## Sc2GaAl3N6 (C2/m, #12)
DFT (PBE) results
mean electron mass: 0.45 m_e

## In2GaSe3, sheet, +1% uniaxial strain along a shortest lattice vector
GLLB-SC results
mean electron mass: 0.20 m_e

## orthorhombic BaTiO3, +2.4% biaxial strain in the (001) plane, other dimensions held
DFT-LDA results
mean electron mass: 0.85 m_e
experiment: unstrained BaTiO3 (P4mm): electron mass = 6.5 m_e

## Ca3PbF8 (Pm-3m, #221)
PBEsol+D3 results
mean electron mass: 1.08 m_e

## Ga4AlAs5 (I-4)
DFT (PBEsol) results
mean electron mass: 0.04 m_e

## ordered CsSnCl1.5Br1.5 (Pmm2, #25)
MS2 results
mean electron mass: 0.25 m_e

## WMo3Te8 (P-6m2), +1% uniaxial strain along [1-100]
rVV10 results
remark: doubtful
mean electron mass: 0.55 m_e

## CuBiSbCl (R3m), at 1 GPa
DFT-LDA results
remark: doubtful: the gap is so narrow that the bands may be inverted
mean electron mass: 0.24 m_e